Relaxed structures from a DFT study of Zr on Si's site at the Lomer edge dislocation in Si (Fd-3m)

They can include metastable forms and reference structures, such as a clean host or a free molecule. Learned potentials proposed many of the starting structures, and made any amorphous part.

The defect in the dipole's cell (Si559Zr, charge +2), relaxed in r2SCAN:
560
Lattice="19.118 -19.3038 -1.9265 19.1181 19.3038 1.9234 0 0 15.3992" pbc="T T T"
Si 19.192 -17.251 -0.003
Si 21.208 -15.866 -0.003
Si 17.378 -15.845 -0.003
Si 15.898 -11.676 -0.004
Si 19.628 -11.737 -0.004
Si 23.468 -11.731 -0.003
Si 12.12 -11.564 -0.003
Si 25.448 -10.367 -0.003
Si 14.049 -10.296 -0.003
Si 17.788 -10.31 -0.004
Si 21.552 -10.341 -0.004
Si 8.273 -6.468 -0.001
Si 12.114 -6.471 -0.002
Si 15.832 -6.299 -0.003
Si 19.553 -6.164 -0.004
Si 23.414 -6.149 -0.004
Si 31.288 -6.052 -0.003
Si 27.364 -6.039 -0.003
Si 10.196 -5.233 0
Si 6.491 -5.018 0
Si 13.903 -5.017 -0.001
Si 17.593 -4.801 -0.003
Si 21.425 -4.769 -0.004
Si 25.313 -4.728 -0.004
Si 33.342 -4.745 -0.003
Si 29.336 -4.592 -0.003
Si 9.007 -1.236 -0.001
Si 11.39 -1.239 0
Si 5.41 -0.762 -0.001
Si 14.997 -0.754 -0.001
Si 26.825 -0.794 -0.004
Si 1.541 -0.709 -0.001
Si 18.923 -0.66 -0.002
Si 35.907 -0.673 -0.004
Si 31.97 -0.571 -0.004
Si 23.061 -0.334 -0.005
Si 18.846 -18.594 1.923
Si 17.577 -14.488 1.921
Si 21.392 -14.495 1.921
Si 19.528 -13.106 1.921
Si 23.392 -13.133 1.921
Si 15.828 -12.989 1.922
Si 10.187 -9.019 1.918
Si 14.05 -9.01 1.921
Si 17.792 -8.97 1.919
Si 21.557 -8.946 1.919
Si 25.452 -8.932 1.921
Si 29.315 -8.933 1.922
Si 8.262 -7.744 1.924
Si 12.125 -7.75 1.921
Si 15.898 -7.616 1.921
Si 23.476 -7.56 1.918
Si 19.64 -7.543 1.917
Si 27.382 -7.487 1.921
Si 10.197 -3.989 1.924
Si 6.587 -3.716 1.924
Si 13.809 -3.715 1.923
Si 17.409 -3.437 1.916
Si 21.289 -3.352 1.89
Si 33.476 -3.35 1.923
Si 25.2 -3.334 1.929
Si 8.509 -2.472 1.923
Si 11.887 -2.472 1.925
Si 4.987 -2.094 1.924
Si 15.414 -2.089 1.922
Si 19.235 -2.026 1.912
Si 35.574 -2.025 1.922
Si 23.153 -1.908 1.853
Si 31.581 -1.912 1.93
Si 7.934 1.898 1.924
Si 12.442 1.896 1.924
Si 3.933 2.023 1.924
Si 16.438 2.024 1.924
Si 20.282 2.062 1.917
Si 34.508 2.093 1.92
Si 27.589 2.387 1.894
Si 30.987 2.486 1.935
Si 10.186 3.111 1.923
Si 6.038 3.345 1.923
Si 14.335 3.343 1.925
Si 18.276 3.444 1.928
Si 25.635 3.654 1.937
Si 32.915 3.726 1.924
Si 29.255 3.957 1.899
Si 8.255 7.483 1.923
Si 12.127 7.48 1.924
Si 16.031 7.569 1.925
Si 19.861 7.579 1.928
Si 23.609 7.62 1.924
Si 27.363 7.731 1.916
Si 10.193 8.923 1.924
Si 14.054 8.93 1.924
Si 17.941 8.967 1.925
Si 21.719 8.984 1.924
Si 25.453 9.011 1.923
Si 29.304 9 1.917
Si 23.681 12.998 1.924
Si 16.114 13.135 1.924
Si 19.979 13.109 1.923
Si 18.114 14.497 1.923
Si 21.928 14.491 1.923
Si 29.371 -3.171 1.956
Si 27.171 -1.986 1.967
Si 22.016 3.563 1.983
Si 23.873 2.138 2.092
Si 19.199 -17.25 3.847
Si 21.212 -15.865 3.847
Si 17.388 -15.843 3.847
Si 15.898 -11.676 3.846
Si 19.629 -11.736 3.845
Si 23.467 -11.731 3.846
Si 12.118 -11.571 3.839
Si 25.448 -10.368 3.846
Si 14.046 -10.3 3.843
Si 17.788 -10.31 3.844
Si 21.551 -10.34 3.844
Si 8.273 -6.47 3.848
Si 12.112 -6.476 3.847
Si 15.831 -6.301 3.844
Si 19.556 -6.159 3.831
Si 23.405 -6.158 3.844
Si 10.196 -5.234 3.849
Si 6.491 -5.018 3.849
Si 13.9 -5.02 3.847
Si 17.592 -4.799 3.841
Si 21.429 -4.758 3.818
Si 25.304 -4.745 3.844
Si 33.341 -4.745 3.849
Si 9.001 -1.24 3.849
Si 5.409 -0.762 3.849
Si 14.974 -0.762 3.847
Si 1.54 -0.708 3.849
Si 18.852 -0.701 3.843
Si 22.726 -0.673 3.841
Si 35.905 -0.671 3.846
Si 26.683 -0.576 3.839
Si 31.966 -0.553 3.848
Si 7.542 0.549 3.849
Si 12.841 0.548 3.849
Si 3.6 0.67 3.849
Si 16.787 0.671 3.848
Si 20.67 0.721 3.843
Si 34.095 0.762 3.848
Si 10.188 4.572 3.849
Si 6.166 4.742 3.848
Si 33.019 5.025 3.847
Si 29.291 5.209 3.831
Si 8.227 6.036 3.848
Si 12.149 6.034 3.849
Si 23.679 6.304 3.847
Si 27.382 6.459 3.842
Si 31.219 6.452 3.836
Si 21.723 10.321 3.849
Si 25.453 10.296 3.847
Si 14.06 10.362 3.85
Si 16.034 11.736 3.85
Si 19.877 11.743 3.849
Si 23.611 11.685 3.848
Si 22.121 15.847 3.848
Si 18.298 15.866 3.848
Si 20.309 17.253 3.847
Si 31.295 -6.063 3.859
Si 27.362 -6.047 3.851
Si 29.344 -4.616 3.867
Si 11.383 -1.242 3.85
Si 24.537 0.758 3.9
Si 28.123 1.221 3.854
Si 30.504 1.234 3.85
Si 14.21 4.74 3.85
Si 18.096 4.812 3.854
Si 21.868 4.878 3.899
Si 25.601 4.995 3.851
Si 16.099 6.169 3.852
Si 19.933 6.239 3.872
Si 17.95 10.354 3.851
Si 12.137 11.809 3.85
Si 18.847 -18.593 5.772
Si 17.581 -14.486 5.771
Si 21.394 -14.494 5.771
Si 19.53 -13.104 5.771
Si 23.393 -13.133 5.771
Si 15.83 -12.989 5.773
Si 10.187 -9.021 5.773
Si 14.045 -9.017 5.771
Si 17.793 -8.966 5.765
Si 21.552 -8.949 5.769
Si 25.449 -8.935 5.772
Si 29.314 -8.935 5.774
Si 12.124 -7.751 5.774
Si 8.264 -7.743 5.775
Si 15.894 -7.62 5.769
Si 23.471 -7.565 5.768
Si 19.641 -7.538 5.76
Si 27.378 -7.491 5.774
Si 10.191 -3.991 5.774
Si 6.583 -3.718 5.775
Si 13.797 -3.722 5.773
Si 17.385 -3.451 5.769
Si 21.218 -3.428 5.768
Si 25.167 -3.351 5.769
Si 33.466 -3.346 5.772
Si 29.325 -3.129 5.772
Si 8.504 -2.474 5.774
Si 11.879 -2.474 5.775
Si 4.985 -2.094 5.774
Si 15.399 -2.093 5.773
Si 19.204 -2.043 5.77
Si 23.066 -2.019 5.77
Si 35.569 -2.022 5.771
Si 27.067 -1.912 5.773
Si 31.57 -1.902 5.773
Si 7.936 1.897 5.774
Si 12.444 1.895 5.774
Si 3.937 2.023 5.774
Si 16.445 2.021 5.774
Si 20.304 2.052 5.772
Si 24.105 2.096 5.799
Si 34.523 2.095 5.771
Si 27.628 2.465 5.775
Si 31.004 2.475 5.771
Si 10.188 3.111 5.773
Si 6.04 3.345 5.773
Si 14.34 3.342 5.775
Si 18.291 3.437 5.775
Si 22.116 3.465 5.779
Si 25.711 3.71 5.784
Si 32.926 3.72 5.77
Si 29.312 3.985 5.771
Si 8.255 7.482 5.773
Si 12.127 7.48 5.774
Si 16.031 7.57 5.776
Si 19.856 7.59 5.792
Si 23.616 7.622 5.773
Si 27.371 7.739 5.768
Si 10.192 8.923 5.774
Si 14.053 8.93 5.775
Si 17.937 8.975 5.783
Si 21.724 8.984 5.773
Si 25.458 9.015 5.774
Si 29.31 9.005 5.768
Si 23.682 12.999 5.772
Si 16.113 13.138 5.773
Si 19.98 13.11 5.774
Si 18.114 14.497 5.774
Si 21.928 14.492 5.773
Si 19.199 -17.25 7.697
Si 21.213 -15.865 7.696
Si 17.389 -15.843 7.696
Si 15.902 -11.67 7.696
Si 19.628 -11.735 7.697
Si 23.466 -11.731 7.696
Si 12.119 -11.57 7.706
Si 25.446 -10.369 7.697
Si 14.047 -10.298 7.703
Si 17.792 -10.301 7.696
Si 21.55 -10.34 7.696
Si 8.271 -6.47 7.7
Si 12.108 -6.477 7.7
Si 15.823 -6.307 7.696
Si 19.534 -6.184 7.695
Si 23.398 -6.167 7.696
Si 27.354 -6.042 7.697
Si 31.28 -6.046 7.697
Si 10.193 -5.235 7.7
Si 6.489 -5.018 7.7
Si 13.895 -5.022 7.699
Si 17.582 -4.807 7.696
Si 21.402 -4.799 7.696
Si 25.292 -4.745 7.696
Si 33.335 -4.741 7.698
Si 29.319 -4.585 7.696
Si 9 -1.241 7.699
Si 11.381 -1.242 7.7
Si 5.41 -0.762 7.699
Si 14.971 -0.763 7.697
Si 1.541 -0.708 7.699
Si 18.847 -0.706 7.697
Si 22.727 -0.668 7.696
Si 35.906 -0.67 7.696
Si 26.674 -0.56 7.696
Si 31.967 -0.552 7.696
Si 7.542 0.548 7.699
Si 12.84 0.547 7.699
Si 3.601 0.671 7.699
Si 16.786 0.669 7.699
Si 20.668 0.712 7.698
Si 24.543 0.758 7.699
Si 34.098 0.763 7.696
Si 28.132 1.229 7.697
Si 30.512 1.239 7.697
Si 10.19 4.571 7.698
Si 6.166 4.742 7.698
Si 14.214 4.738 7.699
Si 18.105 4.806 7.699
Si 21.919 4.82 7.699
Si 25.609 5.028 7.698
Si 33.021 5.023 7.696
Si 29.313 5.233 7.696
Si 8.228 6.035 7.698
Si 12.152 6.032 7.698
Si 16.106 6.165 7.698
Si 19.967 6.202 7.7
Si 23.682 6.31 7.699
Si 27.397 6.473 7.698
Si 31.235 6.469 7.697
Si 21.728 10.321 7.699
Si 25.455 10.299 7.698
Si 14.061 10.359 7.703
Si 17.943 10.367 7.699
Si 16.028 11.743 7.7
Si 19.88 11.742 7.699
Si 23.613 11.688 7.698
Si 12.139 11.802 7.706
Si 22.118 15.847 7.698
Si 18.293 15.868 7.698
Si 20.307 17.253 7.697
Si 18.846 -18.593 9.622
Si 17.577 -14.487 9.622
Si 21.392 -14.495 9.622
Si 19.528 -13.104 9.622
Si 23.391 -13.133 9.622
Si 15.829 -12.986 9.62
Si 10.186 -9.019 9.629
Si 14.05 -9.008 9.625
Si 17.794 -8.966 9.627
Si 21.553 -8.949 9.623
Si 25.449 -8.935 9.622
Si 29.314 -8.935 9.619
Si 8.262 -7.744 9.626
Si 12.125 -7.749 9.629
Si 15.899 -7.614 9.626
Si 23.471 -7.565 9.624
Si 19.642 -7.538 9.632
Si 27.379 -7.491 9.62
Si 10.191 -3.99 9.624
Si 6.583 -3.717 9.625
Si 13.799 -3.72 9.623
Si 17.386 -3.451 9.622
Si 21.219 -3.428 9.623
Si 25.168 -3.351 9.622
Si 33.465 -3.346 9.622
Si 29.326 -3.129 9.621
Si 8.505 -2.473 9.624
Si 11.88 -2.473 9.625
Si 4.985 -2.094 9.624
Si 15.4 -2.092 9.624
Si 19.205 -2.043 9.625
Si 23.066 -2.019 9.622
Si 35.569 -2.023 9.62
Si 27.068 -1.912 9.619
Si 31.569 -1.901 9.62
Si 7.936 1.897 9.623
Si 12.444 1.895 9.624
Si 3.937 2.023 9.623
Si 16.445 2.021 9.624
Si 20.304 2.052 9.623
Si 24.105 2.095 9.598
Si 34.523 2.096 9.62
Si 27.628 2.464 9.618
Si 31.004 2.474 9.622
Si 10.188 3.111 9.623
Si 6.04 3.345 9.623
Si 14.34 3.342 9.624
Si 18.291 3.437 9.624
Si 22.116 3.465 9.62
Si 25.711 3.71 9.611
Si 32.926 3.72 9.621
Si 29.311 3.984 9.622
Si 8.254 7.481 9.623
Si 12.128 7.477 9.623
Si 16.034 7.566 9.622
Si 19.857 7.59 9.607
Si 23.617 7.621 9.625
Si 27.372 7.739 9.626
Si 10.192 8.919 9.623
Si 14.058 8.923 9.622
Si 17.938 8.973 9.615
Si 21.724 8.984 9.626
Si 25.458 9.015 9.623
Si 29.311 9.006 9.628
Si 23.68 12.999 9.624
Si 16.108 13.14 9.624
Si 19.977 13.11 9.623
Si 18.111 14.497 9.623
Si 21.926 14.492 9.623
Si 19.191 -17.25 11.547
Si 21.208 -15.865 11.546
Si 17.378 -15.844 11.546
Si 15.898 -11.675 11.547
Si 19.628 -11.736 11.547
Si 23.467 -11.731 11.547
Si 12.12 -11.564 11.549
Si 25.447 -10.368 11.547
Si 14.049 -10.296 11.549
Si 17.788 -10.309 11.549
Si 21.551 -10.34 11.548
Si 23.405 -6.158 11.548
Si 31.296 -6.064 11.534
Si 27.363 -6.047 11.542
Si 25.304 -4.745 11.548
Si 33.342 -4.747 11.543
Si 29.345 -4.617 11.527
Si 9.002 -1.239 11.549
Si 11.383 -1.241 11.55
Si 5.41 -0.762 11.549
Si 14.974 -0.761 11.548
Si 1.54 -0.708 11.548
Si 35.905 -0.671 11.545
Si 31.966 -0.553 11.544
Si 7.542 0.549 11.549
Si 12.841 0.548 11.55
Si 3.6 0.671 11.548
Si 24.538 0.757 11.497
Si 34.096 0.762 11.543
Si 28.123 1.221 11.539
Si 30.504 1.234 11.544
Si 10.188 4.571 11.549
Si 6.165 4.742 11.548
Si 14.21 4.739 11.549
Si 18.097 4.811 11.545
Si 21.869 4.878 11.499
Si 25.6 4.994 11.545
Si 33.021 5.027 11.542
Si 8.227 6.035 11.548
Si 12.149 6.032 11.548
Si 16.1 6.167 11.548
Si 19.934 6.238 11.527
Si 21.723 10.322 11.549
Si 25.453 10.297 11.549
Si 14.063 10.358 11.543
Si 17.951 10.354 11.546
Si 16.034 11.735 11.546
Si 19.877 11.743 11.548
Si 23.611 11.685 11.549
Si 12.14 11.802 11.54
Si 22.118 15.848 11.548
Si 18.294 15.867 11.548
Si 20.306 17.253 11.547
Si 8.272 -6.468 11.55
Si 12.115 -6.47 11.55
Si 15.833 -6.298 11.55
Si 19.557 -6.158 11.56
Si 10.196 -5.233 11.55
Si 6.491 -5.017 11.551
Si 13.903 -5.016 11.551
Si 17.594 -4.798 11.554
Si 21.43 -4.758 11.573
Si 18.852 -0.701 11.551
Si 22.726 -0.673 11.551
Si 26.684 -0.577 11.554
Si 16.788 0.672 11.551
Si 20.67 0.721 11.555
Si 29.291 5.208 11.561
Si 23.679 6.304 11.552
Si 27.382 6.459 11.554
Si 31.219 6.452 11.557
Si 23.873 2.135 13.304
Si 29.372 -3.171 13.437
Si 27.172 -1.986 13.425
Si 22.018 3.562 13.417
Si 18.846 -18.594 13.472
Si 17.575 -14.488 13.471
Si 21.391 -14.496 13.471
Si 19.527 -13.106 13.471
Si 23.391 -13.134 13.471
Si 15.825 -12.991 13.471
Si 10.188 -9.015 13.473
Si 14.05 -9.009 13.472
Si 17.793 -8.969 13.472
Si 21.557 -8.946 13.472
Si 25.452 -8.932 13.472
Si 29.315 -8.933 13.471
Si 8.262 -7.744 13.475
Si 12.126 -7.747 13.474
Si 15.899 -7.616 13.474
Si 23.477 -7.56 13.474
Si 19.641 -7.542 13.475
Si 27.382 -7.488 13.472
Si 10.197 -3.988 13.474
Si 6.587 -3.716 13.475
Si 13.81 -3.714 13.474
Si 17.41 -3.436 13.477
Si 21.29 -3.352 13.5
Si 33.477 -3.352 13.469
Si 25.2 -3.335 13.463
Si 8.509 -2.472 13.475
Si 11.887 -2.471 13.475
Si 4.987 -2.094 13.474
Si 15.415 -2.088 13.475
Si 19.236 -2.026 13.484
Si 35.574 -2.025 13.469
Si 23.153 -1.908 13.54
Si 31.582 -1.913 13.462
Si 7.934 1.898 13.473
Si 12.442 1.896 13.474
Si 3.933 2.023 13.473
Si 16.438 2.023 13.475
Si 20.282 2.061 13.48
Si 34.508 2.094 13.47
Si 27.588 2.386 13.5
Si 30.987 2.487 13.458
Si 10.186 3.111 13.474
Si 6.038 3.345 13.473
Si 14.335 3.343 13.475
Si 18.277 3.443 13.473
Si 25.635 3.654 13.461
Si 32.916 3.727 13.466
Si 29.254 3.957 13.494
Si 8.254 7.482 13.473
Si 12.127 7.479 13.473
Si 16.031 7.569 13.472
Si 19.861 7.579 13.47
Si 23.609 7.62 13.473
Si 27.362 7.731 13.479
Si 10.192 8.922 13.473
Si 14.054 8.93 13.472
Si 17.941 8.967 13.473
Si 21.719 8.983 13.474
Si 25.453 9.012 13.474
Si 29.304 9 13.478
Si 23.681 12.999 13.474
Si 16.115 13.135 13.471
Si 19.978 13.11 13.473
Si 18.114 14.496 13.472
Si 21.927 14.491 13.473
Si 7.543 0.549 15.398
Si 12.852 0.55 15.399
Si 3.601 0.67 15.398
Si 16.818 0.68 15.4
Si 20.779 0.749 15.399
Si 34.095 0.757 15.395
Si 28.193 1.079 15.397
Si 30.566 1.258 15.396
Zr 25.226 1.394 15.399
Si 10.187 4.572 15.398
Si 6.165 4.742 15.398
Si 14.209 4.74 15.399
Si 18.094 4.81 15.399
Si 21.885 4.844 15.399
Si 25.572 4.97 15.398
Si 33.015 5.022 15.395
Si 29.298 5.229 15.396
Si 8.226 6.036 15.398
Si 12.148 6.034 15.398
Si 16.098 6.169 15.399
Si 19.945 6.219 15.399
Si 23.67 6.303 15.399
Si 27.366 6.44 15.398
Si 31.227 6.463 15.396
Si 21.723 10.321 15.399
Si 25.453 10.297 15.398
Si 14.06 10.362 15.398
Si 17.95 10.354 15.398
Si 16.034 11.736 15.398
Si 19.877 11.742 15.398
Si 23.61 11.685 15.398
Si 12.137 11.808 15.396
Si 22.121 15.847 15.398
Si 18.298 15.866 15.397
Si 20.31 17.252 15.397
